Calculated properties

PBEsol on HSE06 geometries run on silicon, Sn_Si-Zn_Si pair, charge -1, spin 1/2, about C3v symmetry, nucleus: Sn with 3 Si at 2.53 to 2.54 Å and 1 Zn at 2.66 Å, part of the defect and with the most spin finished: Voronoi spin population of the atom = 0.228 electrons
DD-PBE0 on HSE06 geometries run on o-hafnia (space group Pca2₁, #29), Hᵢ-Oᵢ pair, charge 0, spin 1/2, about C1 symmetry, nucleus: Hf with 8 O at 2.07 to 2.25 Å, 2.22 Å from the atom with the most spin (remark: this charge is never the stable one; the electron may be partly the host's own) finished: Voronoi spin population of the atom = -0.009 electrons
DD-PBE0 on HSE06 geometries run on 4H-silicon carbide (space group P6₃mc, #186), B_Si-Oᵢ pair, 4H polytype, charge 0, spin 1/2, on the hexagonal site of Si, about C1 symmetry, nucleus: Si with 4 C at 1.86 to 1.91 Å, 1.86 Å from the atom with the most spin finished: Voronoi spin population of the atom = -0.001 electrons
PBEsol on HSE06 geometries run on β-silicon nitride, As_N center, charge -3, spin 1/2, on the N site with 3 Si at a mean 1.74 Å, about C1 symmetry, nucleus: Si with 4 N at 1.75 to 1.79 Å, 2.63 Å from the atom with the most spin (remark: this charge is never the stable one) finished: Voronoi spin population of the atom = 0.032 electrons
HSE run on alpha-quartz silicon dioxide (space group P3₂21, #154), B_Si-Ge_Si pair, charge 0, spin 1/2, about C1 symmetry, nucleus: Si with 4 O at 1.61 to 1.62 Å, 3.65 Å from the atom with the most spin finished: Voronoi spin population of the atom = 0.000 electrons